DFT results

Au₃ScY₂ [#123] | DFT-r2SCAN | DOS(E_F) (with SOC) 0.56 per eV per atom
RhCr₃Te₈ [#166] | r²SCAN+rVV10 | DOS(E_F) (with SOC) 0.40 per eV per atom
Y10Si3Sb3 [P-62m] | DFT-r2SCAN | DOS(E_F) (with SOC) 0.62 per eV per atom
GaSc₈Te₃ [#6] | DFT-r2SCAN | DOS(E_F) (with SOC) 0.65 per eV per atom
AuMn [#123] | DFT-r2SCAN | DOS(E_F) (with SOC) 0.35 per eV per atom
AgTe [#12] | r²SCAN+rVV10 | DOS(E_F) (with SOC) 0.38 per eV per atom
IrRhNi₂ [#25] | DFT-r2SCAN | DOS(E_F) (with SOC) 1.18 per eV per atom | SOC-corrected cohesive energy 5.17 eV atom⁻¹
Pt₃Ir₃Hf₂ [#47] | DFT-r2SCAN | DOS(E_F) (with SOC) 0.49 per eV per atom | SOC-corrected cohesive energy 6.80 eV atom⁻¹
VSiSb [#129] | DFT-r2SCAN | DOS(E_F) (with SOC) 0.19 per eV per atom
Nb₄Ta₁₁B₂₀ [#71] | DFT-r2SCAN | DOS(E_F) (with SOC) 0.25 per eV per atom | SOC-corrected cohesive energy 7.47 eV atom⁻¹
Ir₃Rh₂Cr₄ [#12] | DFT-r2SCAN | DOS(E_F) (with SOC) 0.86 per eV per atom | SOC-corrected cohesive energy 5.03 eV atom⁻¹
BiIn₂Au₃ [#63] | DFT-r2SCAN | DOS(E_F) (with SOC) 0.32 per eV per atom
V₂TiSb [#131] | DFT-r2SCAN | DOS(E_F) (with SOC) 0.71 per eV per atom
Sr3Ag4Sn4 [Immm] | DFT-r2SCAN | DOS(E_F) (with SOC) 0.53 per eV per atom
Ca2FeIr3Ga4 [P-4m2] | DFT-r2SCAN | DOS(E_F) (with SOC) 0.41 per eV per atom
FeRh2Ir8 [C2/m] | DFT-r2SCAN | DOS(E_F) (with SOC) 0.93 per eV per atom | SOC-corrected cohesive energy 6.07 eV atom⁻¹
RuCo₃Ta₂ [#194] | DFT-r2SCAN | DOS(E_F) (with SOC) 1.19 per eV per atom | SOC-corrected cohesive energy 5.98 eV atom⁻¹
AuNi₄Er [#216] | DFT-r2SCAN (remark: 4f levels left out) | DOS(E_F) (with SOC) 0.86 per eV per atom
IrRuYGe₂ [#119] | DFT-r2SCAN | DOS(E_F) (with SOC) 0.34 per eV per atom
PtRh₂Sc₅ [#140] | DFT-r2SCAN | DOS(E_F) (with SOC) 0.84 per eV per atom | SOC-corrected cohesive energy 5.34 eV atom⁻¹
AmAuCsSe₃ [#63] | r²SCAN+rVV10 | DOS(E_F) (with SOC) 0.41 per eV per atom
AlNb₆Ta [#200] | DFT-r2SCAN | DOS(E_F) (with SOC) 0.88 per eV per atom | SOC-corrected cohesive energy 6.29 eV atom⁻¹
Ru₅MnTa₆ [#71] | DFT-r2SCAN | DOS(E_F) (with SOC) 0.66 per eV per atom | SOC-corrected cohesive energy 6.90 eV atom⁻¹
Sn₂Ni₃CuS₈ [#44] | DFT-r2SCAN | DOS(E_F) (with SOC) 0.42 per eV per atom